Within DFT (r2SCAN), an ordered alloy with Fe substituting for 1 of 8 Al atoms in AlN (#186) (wurtzite phase, neutral Al7FeN8 cell with P3m1 symmetry) is found to have an average lattice parameter a referred to the host unit cell of 3.120 angstrom, an average lattice constant ⟨c⟩ in terms of the host cell of 5.006 angstrom, a μ(Fe) of 3.89 μ_B and a ΔV per Fe atom vs. the undoped host of 2.7 Å^3.